At the r²SCAN+rVV10 with HSE06 band edges level, a cubic VRh3(100) contact on cubic SiGe(110), lattice match 2 (remark: this method failed a lab check: a barrier's change between two metals on one substrate) shows a Schottky barrier Φn of 0.772 eV and a Schottky barrier Φp of 0.236 eV. According to r²SCAN+rVV10, a tetragonal TaMoN(001)/rhombohedral bismuth selenide (0001) stack has a minimum distance across the interface d_min of 2.90 Å and an interfacial dipole energy of -1.86 eV. At the DFT (r2SCAN) level, a-Al2O3 with an Ir3Si overlayer (remark: a learned potential made the glass; this method failed a lab check: effective work function on HfO₂) shows a gate electrode EWF of 4.85 eV. According to r²SCAN+rVV10, a tetragonal trinickel phosphide (100)/tetragonal dizirconium silicide (101) stack has an interface separation energy of 4.00 J/m², a minimum distance across the interface d_min of 2.16 Å and a contact potential difference Φ(Ni3P) − Φ(Zr2Si) of 1.50 eV. At the r²SCAN+rVV10 with HSE06 band edges level, a rhombohedral calcium cyanamide (11-20)/tetragonal barium titanate (110) junction shows a band offset VBM(CaCN2) − VBM(BaTiO3) of 1.09 eV and a band offset CBM(CaCN2) − CBM(BaTiO3) of 2.66 eV. According to r²SCAN+rVV10, a tetragonal indium(101)/hexagonal LiPd(0001) stack has an interface separation energy of 2.26 J/m², a minimum distance across the interface d_min of 2.61 Å and a contact potential difference Φ(In) − Φ(LiPd) of -1.29 eV. At the DFT (r2SCAN) level, Ca2Pd3O8 (R-3m) shows a modulus of elasticity in shear of 47 GPa and an E of 126 GPa. According to r²SCAN+rVV10 with HSE06 band edges, P63/mmc LaSeF(0001) on P63/mmc MoS2(0001) has a band offset VBM(LaSeF) − VBM(MoS2) of 0.976 eV and a band offset CBM(LaSeF) − CBM(MoS2) of 1.98 eV. At the r²SCAN+rVV10 with HSE06 band edges level, an orthorhombic Hf3AlN(001) contact on cubic potassium selenide (110) (remark: this method failed a lab check: a barrier's change between two metals on one substrate) shows a Schottky barrier Φn of 0.273 eV and a Schottky barrier Φp of 2.69 eV. At the r²SCAN+rVV10 level, the interface between thallium(0001) and alumina(100) (β-gallia type) (remark: this method failed a lab check: a work of adhesion's change between two substrates) shows a work of interfacial separation per unit area of 0.390 J/m², a work of adhesion (capped at twice the metal surface energy) of 0.393 J/m² and a contact angle (CA) of 99.3 deg. At the r²SCAN+rVV10 level, P63/mmc Er(0001) on Fm-3m Pt(111) shows an interface separation energy of 5.56 J/m², a minimum distance across the interface d_min of 2.55 Å and a contact potential difference Φ(Er) − Φ(Pt) of -2.59 eV. At the r²SCAN+rVV10 level, a hexagonal zirconium(0001)/rhombohedral Ba3P2O8(0001) stack (remark: this method failed a lab check: work of separation) shows an interface separation energy of 0.608 J/m². At the r²SCAN+rVV10 level, Fm-3m Al(100) on Pm-3m Na3OCl(100) shows a minimum distance across the interface d_min of 1.81 Å and an interfacial dipole energy of 2.87 eV. According to r²SCAN+rVV10, a trigonal tellurium(10-10)/rhombohedral Sb2Te2Se(0001) stack has an interface separation energy of 0.242 J/m² and a minimum distance across the interface d_min of 3.46 Å. At the r²SCAN+rVV10 with HSE06 band edges level, a gallium selenide (0001) [P-6m2]/titanium dioxide (101) [I4_1/amd] junction shows a band offset VBM(GaSe) − VBM(TiO2) of 2.96 eV and a band offset CBM(GaSe) − CBM(TiO2) of 1.14 eV. At the r²SCAN+rVV10 level, F-43m BeSe(110) on I-42d CuGaS2(110), fit 2 shows an interface separation energy of 0.202 J/m², a minimum distance across the interface d_min of 2.15 Å and an interfacial dipole energy of -0.0477 eV. According to r²SCAN+rVV10 with HSE06 band edges, Pbcn W2C(010) on Cmc21 Si2N2O(110) (remark: this method failed a lab check: a barrier's change between two metals on one substrate) has a Schottky barrier Φn of 3.69 eV and a Schottky barrier Φp of 2.96 eV. According to r²SCAN+rVV10 with HSE06 band edges, Pm-3m YbIn(110) on F-43m BP(110) (remark: this method failed a lab check: a barrier's change between two metals on one substrate) has a Schottky barrier Φn of 1.30 eV and a Schottky barrier Φp of 0.652 eV. According to r²SCAN+rVV10, a rhombohedral HgIn(01-12)/cubic copper(110) stack, lattice match 4 has an interface separation energy of 2.22 J/m², a minimum distance across the interface d_min of 2.63 Å and a contact potential difference Φ(HgIn) − Φ(Cu) of -0.510 eV. At the r²SCAN+rVV10 level, a rhombohedral La2GeI2(0001)/orthorhombic scandium(III) sulfide (001) stack shows an interface separation energy of 0.263 J/m², a minimum distance across the interface d_min of 3.46 Å and an interfacial dipole energy of -0.382 eV. According to r²SCAN+rVV10, I41/amd Sn(100) on I4/m Ta4N5(001) has an interface separation energy of 1.29 J/m², a minimum distance across the interface d_min of 2.99 Å and a contact potential difference Φ(Sn) − Φ(Ta4N5) of 1.21 eV. At the DFT (r2SCAN) level, nickel germanide/zinc sulfide (001) shows an interface energy E_int of 1.37 J/m². According to r²SCAN+rVV10, a tetragonal barium titanate (110)/orthorhombic cadmium diphosphide (100) stack has an interface separation energy of 0.884 J/m², a minimum distance across the interface d_min of 2.21 Å and an interfacial dipole energy of -0.466 eV. At the r²SCAN+rVV10 level, a tetragonal Ca2ZnN2(001)/tetragonal PZT 50/50 (110) [perovskite (100)] stack shows an interface separation energy of 1.51 J/m², a minimum distance across the interface d_min of 1.96 Å and an interfacial dipole energy of -2.51 eV.